Simulation summary

DFT (r2SCAN) run on ordered Si₀.₅Ge₀.₅C(100) surface [P-4m2], 4.7 Å film with H-terminated surfaces finished: computed band gap = 3.08 eV
LAK run on MgSiO₃(100) surface [C2/m], 18.8 Å thick layer finished: ionization potential = 8.13 eV
DFT (r2SCAN) run on aluminum indium nitride (Al₅InN₆) [C2/m], (010)-oriented surface, 13.3 Å thick layer finished: electron affinity = 3.84 eV
DFT-PBEsol run on Hf2TaNbTi4O16 [Imm2] finished: energy of formation = -3.10 eV per atom
PW91 run on ordered Sn₀.₁₂₅Si₀.₃₇₅Ge₀.₅ [P-43m] finished: volume = 24.3 Å³ per atom
DFT-PBEsol run on Hg2ZnS2Se [P3m1], Br substituting for S (next to 4 Hg), 25% Br finished: computed gap between filled and empty levels = 0.000 eV
DFT-PBE run on Ge₃SSeTe(010) surface [Cm], 4.0 Å thick layer finished: electron affinity = 3.93 eV
rVV10 run on zirconium molybdenum telluride (ZrMo₃Te₈) [Pm], P_Te (site 3 of 8), on 1 of 16 sublattice sites finished: density of states within about 0.4 eV of the Fermi level = 0.593 states/eV per atom
hybrid DFT (HSE06) run on ordered CaInSb₀.₂₅As₀.₇₅ [R3m], P_Sb, on 1 of 4 sublattice sites finished: computed gap between filled and empty levels = 0.068 eV
DFT-PBEsol run on ordered GaP₀.₂₅As₀.₇₅ [Pmm2], neutral V_As (site 2 of 2), cell size N_atoms = 32 finished: mean outward shift of the defect site's first shell of neighbours = -0.211 Å, largest shift of a host atom = 0.508 Å
PBE+D3(BJ) run on P-AuBr, nanosheet, 3 layers thick finished: computed band gap = 1.60 eV
DFT-PBEsol run on ordered Hf₀.₇₅Zr₀.₂₅O₂ [Pmm2], N_O (site 3 of 6), doped with 6.25% nitrogen finished: net spin moment of the cell = 1 μB, largest spin moment on one atom = 0.495 μB
PET-OMat-S (machine-learned potential) run on sinoite (Si₂N₂O), (110)-oriented surface, 4.7 Å thick layer finished: surface energy = 1.81 J/m²
RPBE run on Ga₂NAs(11-20) surface [P3m1], 7.3 Å thick layer finished: ionization potential = 4.90 eV
DFT (r2SCAN) run on potassium palladium arsenide (K₂PdAs₂) [Cmcm], (100)-oriented surface, 6.6 Å thick layer (remark: doubtful: it includes the strain energy of another functional's geometry) finished: surface energy = 0.23 J/m²
MACE-MPA-0 (machine-learned potential) run on TaNb₂W₄Al intermetallic [P4/mmm], neutral Ta_W, 32-site supercell, all Δμ = 0 relative to the elemental phases finished: defect formation energy = -0.17 eV
revPBE run on Rb₂AgInCl₆ double perovskite finished: volume = 31.5 Å³ per atom
DFT (r2SCAN) run on In₃AlGa₂Se₄Te₂, nanosheet finished: hole mass (harmonic mean over directions) = 0.284 m_e, energy of mixing from In3Ga3Se4Te2 and In3Al3Se4Te2 as such sheets = -3.135 meV/atom
DFT-PBE run on ordered Ba₀.₅Sr₀.₅Zr₀.₅Ti₀.₅O₃ [Pm] finished: mean distance from Zr to its 5 nearest neighbours = 2.073 Å
rev-vdW-DF2 run on WTeS [Cm] finished: hole mass (harmonic mean over directions) = 1.113 m_e, energy of mixing from WS2 and WTe2 in the R3m structure = 23.54 meV/atom
DFT (LDA) run on magnesium indium sulfide (MgIn₂S₄) [Fd-3m] (remark: doubtful: it includes the strain energy of another functional's geometry) finished: energy of formation = -0.93 eV per atom
EAM (force field) run on Cu₃Al intermetallic [P2₁/m] finished: volume = 12.4 Å³ per atom
DFT-PBE run on ZrTiN2 [C2/m], (100) surface, 20.0 Å film finished: work function = 2.55 eV
LAK run on InAlN2 [Cm], neutral H interstitial, under +1% of biaxial strain in the (10-10) plane (on the ordered crystal's own axes), 32-atom cell, from the pure elements (remark: doubtful: it includes the strain energy of another functional's geometry) finished: defect formation energy = 2.02 eV